DFT results

[DFT-PBEsol] BaZnIn4 intermetallic in Cmcm, (110) surface, 4.5 Å thick layer: density of states N(E) averaged over approximately E_F ± 0.2 eV = 0.622 states/eV per atom
[DFT (LDA)] V2CdBr6 (vanadium cadmium bromide), neutral vacancy on the bromine sublattice (next to 3 V) in a sheet, relative to the pure elements, supercell of 27 atoms (remark: not the ground state; doubtful: it includes the strain energy of another functional's geometry): formation energy E_f = 4.06 eV
[rev-vdW-DF2] SrY2Sn9 intermetallic in P4/mmm, indium substitutional on tin (site 1 of 4), 1 out of 18: density of states N(E) averaged over approximately E_F ± 0.4 eV = 0.460 states/eV per atom
[r2SCAN+rVV10] 1T-silicon ditelluride: density of states N(E) averaged over approximately E_F ± 0.4 eV = 0.410 states/eV per atom
[DFT-PBEsol] Sc3CAs in Cmcm, neutral As vacancy, 30-atom cell, from the pure elements: formation energy E_f = 3.79 eV
[SCAN] scheelite-type IO4Rb, (001) surface, 6.5 Å thick layer: electron affinity = 4.50 eV
[HISS] SrNiAl2 in Cmcm, (001) surface, 10.7 Å film (remark: doubtful): density of states N(E) averaged over approximately E_F ± 0.2 eV = 0.437 states/eV per atom
[DFT-HSE06] Mo3S2Te6Ti in P3m1: density of states N(E) averaged over approximately E_F ± 0.4 eV = 0.136 states/eV per atom
[SG4] Ir3Al4 intermetallic in R-3m, neutral vacancy on the aluminum sublattice (13-fold site), 28-atom cell, Al-rich growth conditions (remark: doubtful: it includes the strain energy of another functional's geometry): formation energy E_f = 3.73 eV
[DFT-r2SCAN] NNb3Si in Cmcm, (110) surface, 6.3 Å thick layer: vacuum work function = 3.84 eV
[PET-OMAD-S (machine-learned potential)] CaMgAg4Au in I-4m2: formation enthalpy = -0.28 eV atom⁻¹
[DFT-r2SCAN] SrInN, (100) film, about 10 Å thick (on the ordered crystal's own axes), with Li for the outermost In: calculated E_gap = 0.00 eV
[DFT-r2SCAN] Hf6FeNi intermetallic in C2/m: density of states N(E) averaged over approximately E_F ± 0.4 eV = 0.992 states/eV per atom
[DFT-r2SCAN] RuCo5Al6 intermetallic in Cmmm, (010) surface, 6.0 Å thick layer: average nearest-neighbour interatomic distance = 2.440 Å, slab thickness d between the centres of the outermost atoms = 4.172 Å, shortest interatomic distance = 2.392 Å
[PET-OMAD-S (machine-learned potential)] MgLaPd4In2 in R-3m: V/N = 19.1 Å³/atom
[BLYP] rubidium hexaiodopalladate(IV) in I4/m, (101) surface, 6.3 Å thick layer: valence band maximum below the vacuum level = 5.31 eV
[DFT-r2SCAN] Hf2Mo2C3 (hafnium molybdenum carbide) in P-1, neutral native hafnium interstitial, 35-atom simulation cell: density of states N(E) averaged over approximately E_F ± 0.4 eV = 0.374 states/eV per atom
[DFT-PBEsol] GeNiPd5Si2 in Amm2, (010) surface, 16.9 Å thick layer: density of states N(E) averaged over approximately E_F ± 0.2 eV = 0.237 states/eV per atom
[DFT-PBEsol] ordered W0.5Mo0.5Pt2 in P4/mmm, (110) surface, 5.8 Å thick layer: vacuum work function = 5.23 eV
[WC] Sr2CaCu2 in P4/mbm, Y substituting for Ca, 1 in 6: density of states N(E) averaged over approximately E_F ± 0.4 eV = 0.667 states/eV per atom
[DFT-HSE06] NbIr in Pmma, (001) surface, 9.6 Å film (remark: doubtful: it includes the strain energy of another functional's geometry): surface energy γ = 2.54 J m⁻²
[DFT-r2SCAN] Rb2BaSn2Se4 in C2/m: shortest interatomic distance = 2.638 Å
[WC] InSn intermetallic in I41/amd, (110) surface, 8.6 Å thick layer (remark: doubtful): density of states N(E) averaged over approximately E_F ± 0.2 eV = 0.510 states/eV per atom
[DFT-PBEsol] BaScSi (barium scandium silicide) in P4/nmm, (100) surface, 9.5 Å thick layer: vacuum work function = 2.91 eV